DFT results

At the SOGGA level, CrMn3Te8 (space group R-3m) shows a net magnetization of 1.0 Bohr magnetons per atom.
At the DFT-HSE06 level, WCo2Pt (space group #119) shows a net magnetization of 0.8 Bohr magnetons per atom.
At the rMS-RPBEl level, a sheet of GeTiTe3 (space group R-3) (1 layer) shows a net magnetization of 0.1 Bohr magnetons per atom.
According to DFT (LDA), a film, in (100) orientation, of FeCo4Ge (approximately 15 Å thick, indexed in the ordered unit cell, with Pt on the outermost Co sites) has a net magnetization of 1.0 Bohr magnetons per atom.
According to DFT-PBEsol, a (10-10) film of Ca3MnGa3Ge2 (about 12 Å thick (on the ordered crystal's own axes)) has a net magnetization of 0.4 Bohr magnetons per atom.
According to DFT-r2SCAN, Co2PdPt (space group #2) has a net magnetization of 1.2 Bohr magnetons per atom.
According to DFT-HSE06, the (001) surface of V2Pd5 (space group C2/c) (10.5 Å film) has a net magnetization of 0.7 Bohr magnetons per atom.
At the DFT-PBEsol level, FeCo5 (space group P4/mmm) shows a net magnetization of 1.7 Bohr magnetons per atom.
At the DFT-r2SCAN level, the orthorhombic perovskite NaCoF3(1 0 0) surface (5.6-Å-thick slab) (remark: not the ground state) shows a net magnetization of 0.6 Bohr magnetons per atom.
According to DFT-r2SCAN, V2Ni3PtSi6 (space group #42) has a net magnetization of 0.2 Bohr magnetons per atom.
Experiment gives FeRh2Ge (phase not stated) a saturation moment per atom of 0.547 μB (77 K, in 3 kOe). At the WC level, FeRh2Ge (space group #139) shows a net magnetization of 1.0 Bohr magnetons per atom.
According to DFT-PBEsol, the TaFe2Pt(1 0 0) surface (space group #119) (5.6-Å-thick slab) has a net magnetization of 1.1 Bohr magnetons per atom.
According to HISS, the MgMnF4(0 1 0) surface (space group #15) (10.8-Å-thick slab) has a net magnetization of 0.8 Bohr magnetons per atom.
According to DFT-PBEsol, the YFeF6(1 0 0) surface (space group #12) (13.1-Å-thick slab) has a net magnetization of 0.6 Bohr magnetons per atom.
According to DFT-r2SCAN, MgPt4Ni4 (space group #139) has a net magnetization of 0.4 Bohr magnetons per atom.
At the HSE12s level, the Na2Fe2OSe2(1 0 0) surface (space group #139) (6.0-Å-thick slab) shows a net magnetization of 1.1 Bohr magnetons per atom.
According to HLE17, orthorhombic EuCoO3 has a net magnetization of 1.6 Bohr magnetons per atom.
At the DFT-PBEsol level, Ti3Ag2Al (space group #123) shows a net magnetization of 0.0 Bohr magnetons per atom.
According to DFT-r2SCAN, Co5Ga (space group #12) has a net magnetization of 1.4 Bohr magnetons per atom.
According to DFT-r2SCAN, MnFe7 (space group #139) has a net magnetization of 2.8 Bohr magnetons per atom.
At the DFT-PBEsol level, the (001) surface of V4SbSe8 (space group F-43m) (10.2 Å film) shows a net magnetization of 0.3 Bohr magnetons per atom.
At the DFT-r2SCAN level, the CoNi3(1 0 0) surface (space group #44) (6.1-Å-thick slab) shows a net magnetization of 1.1 Bohr magnetons per atom.
At the DFT-r2SCAN level, CrPdPt3 (space group Cm) shows a net magnetization of 0.6 Bohr magnetons per atom.
According to DFT-r2SCAN, the (100) surface of CuFeSb (space group P4/nmm) (3.8 Å film) has a net magnetization of 1.1 Bohr magnetons per atom.